Simulation summary

At the BEEF-vdW on rescaled rev-vdW-DF2 geometries level, outward hopping of atomic O at the Ru(10-10) facet (least tightly bound of 7 adsorbed O per cell (10.1 per nm²), returning to its most stable surface site from its most stable site up to 2.15 Å below, with the others kept on the surface) (remark: not checked against measurements; a lower route may have been missed; the saddle leads to a state with another adatom moved; not the effective barrier, as the route passes a lower minimum that would trap the atom) shows an energy of the saddle point relative to the starting site (without zero-point energy) of 0.26 eV.

According to RPBE on rescaled rev-vdW-DF2 geometries, inward diffusion of P at the Al-terminated Al3Ti(110) surface (1.4 P atoms/nm², from its most stable site up to 2.15 Å deep to that 2.15 to 5 Å deep) (remark: not checked against measurements; a host atom moved far off its site; metastable, as a structure with a displaced host atom lies over 1 eV lower; the saddle leads to a state with a displaced host atom; not the effective barrier, as the route passes a lower minimum that would trap the atom) has an energy of the saddle point relative to the starting site (without zero-point energy) of 0.61 eV.

According to r2SCAN+rVV10 on rescaled rev-vdW-DF2 geometries, inward diffusion of Cl at the Si-terminated (021) face of the C49 phase of TiSi2 (axes a < c < b, 1.2 Cl atoms/nm², from its most stable site up to 2.37 Å deep to that 2.37 to 4.73 Å deep) (remark: not checked against measurements; the real surface would probably be partly covered by its own adatoms; metastable, as a structure with a displaced host atom lies over 1 eV lower; the saddle leads to a state with a displaced host atom; not the effective barrier, as the route passes a lower minimum that would trap the atom) has an energy of the saddle point relative to the starting site (without zero-point energy) of 1.96 eV.

According to RPBE on rescaled rev-vdW-DF2 geometries, F in-diffusion at the Al-terminated (110) surface of γ-TiAl (indices of the four-atom cell, the most weakly bound atom of an adsorbed layer of 4.4 F atoms/nm² (3 per cell), with the others left on the surface, from its most stable site up to 2.15 Å deep to that 2.15 to 5 Å deep) (remark: not checked against measurements; not the effective barrier, as the route passes a lower minimum that would trap the atom) has an energy of the saddle point relative to the starting site (without zero-point energy) of 0.52 eV.

According to BEEF-vdW on rescaled rev-vdW-DF2 geometries, outward diffusive transport of N at the mixed Ni–Si termination of NiSi(010) (axis order b < a < c, weakest-bound atom of the adsorbed N layer, 5.2 nm⁻² or 3 per cell, with the others on the surface, most stable site (depth 2.15–4.3 Å) to most stable site (depth ≤ 2.15 Å)) (remark: not checked against measurements; not the effective barrier, as the route passes a lower minimum that would trap the atom) has an energy of the saddle point relative to the starting site (without zero-point energy) of 1.00 eV.

According to rev-vdW-DF2, F diffusing outward at the hexagonal MoSi2(10-11) surface with Si termination (least tightly bound of 7 adsorbed F per cell (9.8 per nm²), returning to its most stable surface site from its most stable site up to 2.15 Å below, with the others kept on the surface) (remark: not checked against measurements; a whole plane shifted sideways, so it may depend on the slab's size; the saddle leads to a state with another adatom moved; not the effective barrier, as the route passes a lower minimum that would trap the atom) has an energy of the saddle point relative to the starting site (without zero-point energy) of 0.08 eV.

At the BEEF-vdW on rescaled rev-vdW-DF2 geometries level, near-surface outward diffusion of atomic N in the Sc-terminated ScSi(010) slab (axes c < a < b, the most weakly bound atom of an adsorbed layer of 5.2 N atoms/nm² (3 per cell), with the others left on the surface, from its most stable site up to 2.15 Å deep to that on the surface) (remark: not checked against measurements; a lower route may have been missed; not the effective barrier, as the route passes a lower minimum that would trap the atom) shows an energy of the saddle point relative to the starting site (without zero-point energy) of 0.08 eV.